First-principles data

## SnPt6Ta (P4/mmm)
TM results
formation enthalpy: -0.56 eV per atom

## PdFe4Sc5 (P4/mmm)
BEEF-vdW results
remark: doubtful: it includes the strain energy of another functional's geometry
formation enthalpy: -0.21 eV per atom

## Ni2PdCuIn2 (P-6m2)
TM results
remark: doubtful: it includes the strain energy of another functional's geometry
formation enthalpy: -0.09 eV per atom

## InTlKF7 (Imma), Imm2 order with 0% unlike pairs
r2SCAN meta-GGA results
formation enthalpy: -2.57 eV per atom

## SnTiSe4 (P-42c)
DFT (PBEsol) results
formation enthalpy: -0.50 eV per atom

## Pt2CaAs (I-42d)
DFT (PBEsol) results
formation enthalpy: -0.48 eV per atom

## Cu4AuIr (Pmmm)
RPA@r²SCAN results
remark: doubtful: it includes the strain energy of another functional's geometry
formation enthalpy: 0.06 eV per atom

## Ta2HfTe6 (C2/m)
r²SCAN+D3(BJ) results
formation enthalpy: -0.57 eV per atom

## skutterudite Ru4CeSb12
PET-OMat-S (machine-learned potential) results
formation enthalpy: -0.31 eV per atom

## Ni3NbSi2 (C2/m)
PET-OMat-S (machine-learned potential) results
formation enthalpy: -0.55 eV per atom

## NiCo2Fe (P4/mmm)
MACE-MPA-0 (machine-learned potential) results
formation enthalpy: -0.01 eV per atom

## YTiAu6 (P1), P1 order with 50% unlike pairs
DFT (PBEsol) results
formation enthalpy: -0.54 eV per atom

## copper(II) sulfide (CuS) (C2/m)
HSE06 hybrid DFT results
remark: doubtful: it includes the strain energy of another functional's geometry
formation enthalpy: -0.09 eV per atom
experiment: CuS (P63/mmc): formation enthalpy -53.14 kJ/mol (298 K)

## Ti3Co5Al4 (Pmm2)
r2SCAN meta-GGA results
remark: doubtful: it includes the strain energy of another functional's geometry
formation enthalpy: -0.38 eV per atom

## GeSi5 (R32)
r2SCAN meta-GGA results
formation enthalpy: 0.02 eV per atom

## Rh5RuMoTa (Pmm2)
DFT-LDA results
remark: doubtful: it includes the strain energy of another functional's geometry
formation enthalpy: -0.37 eV per atom